DFT results

GeS (germanium monosulfide), isolated sheet, +1.5% uniaxial strain along a shortest lattice vector by PBE+D3 => theoretical smallest direct gap 1.995 eV
zinc-blende tin carbide by PET-OMat-S (machine-learned potential) => shear modulus (Hill average) 87.62 GPa, Young's modulus (Hill average) 211.0 GPa, elastic constant C11 198.2 GPa, elastic constant C12 78.98 GPa, elastic constant C44 113.4 GPa, Poisson's ratio (Hill average) 0.204